LaYO3 (P-6m2)
functional: r2SCAN+D3(BJ)
relative permittivity εr (electronic contribution, averaged over directions): 3.377
mean long-wavelength refractive index: 1.838
optical anisotropy Δn (ne − no): 0.225

KGeH3 (#11)
functional: r2SCAN+D3(BJ)-ATM
relative permittivity εr (electronic contribution, averaged over directions): 3.628
mean long-wavelength refractive index: 1.905

zinc-blende MgTe
functional: PBEsol
relative permittivity εr (electronic contribution, averaged over directions): 5.583
mean long-wavelength refractive index: 2.363
optical anisotropy Δn (ne − no): 0.000

Rb2Li2Cd2SeS3 (C2)
functional: PBEsol
relative permittivity εr (electronic contribution, averaged over directions): 4.780
mean long-wavelength refractive index: 2.186

BaYAgSTeSe (#36)
functional: r2SCAN
relative permittivity εr (electronic contribution, averaged over directions): 6.797
mean long-wavelength refractive index: 2.607

Sr3La4O9 (#146)
functional: r2SCAN
relative permittivity εr (electronic contribution, averaged over directions): 3.791
mean long-wavelength refractive index: 1.947
optical anisotropy Δn (ne − no): -0.011

SrMg2Hf2O7 (#139)
functional: AK13
relative permittivity εr (electronic contribution, averaged over directions): 3.594
mean long-wavelength refractive index: 1.896
optical anisotropy Δn (ne − no): -0.050

SrZrBi2O8 (#12)
functional: r2SCAN
remark: doubtful
relative permittivity εr (electronic contribution, averaged over directions): 5.440
mean long-wavelength refractive index: 2.332

RbGaGeBr6 (P312), on the lattice of RbScGeBr6
functional: r2SCAN
relative permittivity εr (electronic contribution, averaged over directions): 3.422
mean long-wavelength refractive index: 1.850

AuGaSnS4 (#82)
functional: PBEsol
remark: doubtful
relative permittivity εr (electronic contribution, averaged over directions): 9.215
mean long-wavelength refractive index: 3.036

Sc2GaAl3P6 (#157)
functional: PBEsol
relative permittivity εr (electronic contribution, averaged over directions): 9.333
mean long-wavelength refractive index: 3.055

CsKGa2S4 (#97)
functional: r2SCAN
relative permittivity εr (electronic contribution, averaged over directions): 4.203
mean long-wavelength refractive index: 2.050
optical anisotropy Δn (ne − no): 0.242

CaZn3O4 (#38)
functional: PBEsol
remark: doubtful
relative permittivity εr (electronic contribution, averaged over directions): 4.475
mean long-wavelength refractive index: 2.115

Ba2NF (#166), +2.4% (0001) biaxial strain
functional: r2SCAN
remark: doubtful
relative permittivity εr (electronic contribution, averaged over directions): 4.856
mean long-wavelength refractive index: 2.204

SrZrAsPO8 (Cm)
functional: r2SCAN
relative permittivity εr (electronic contribution, averaged over directions): 3.013
mean long-wavelength refractive index: 1.736

Sr4As2ClBr (#10)
functional: EV93
relative permittivity εr (electronic contribution, averaged over directions): 5.116
mean long-wavelength refractive index: 2.262

Be3HgTe4 (#215), +3% (110) biaxial strain
functional: PBEsol
remark: doubtful
relative permittivity εr (electronic contribution, averaged over directions): 9.392
mean long-wavelength refractive index: 3.065

BeHgZnSe3 (#44)
functional: PBEsol
remark: doubtful
relative permittivity εr (electronic contribution, averaged over directions): 8.758
mean long-wavelength refractive index: 2.959

CsISO2 (#8)
functional: r2SCAN
relative permittivity εr (electronic contribution, averaged over directions): 3.225
mean long-wavelength refractive index: 1.796

SrZnC2N4 (Cmcm)
functional: PBEsol
relative permittivity εr (electronic contribution, averaged over directions): 3.647
mean long-wavelength refractive index: 1.910

AlGaTe3 (Cc)
functional: PBEsol
remark: doubtful
relative permittivity εr (electronic contribution, averaged over directions): 10.35
mean long-wavelength refractive index: 3.217

Sr2Ca4P3At3 (C2/m)
functional: r2SCAN
relative permittivity εr (electronic contribution, averaged over directions): 5.599
mean long-wavelength refractive index: 2.366

SrMg2H6 (#123), pressure: 8 GPa
functional: PBEsol
relative permittivity εr (electronic contribution, averaged over directions): 3.968
mean long-wavelength refractive index: 1.992
optical anisotropy Δn (ne − no): -0.134

Mg2Cd4S3Se3 (#156)
functional: r2SCAN+D3(BJ)
relative permittivity εr (electronic contribution, averaged over directions): 5.173
mean long-wavelength refractive index: 2.275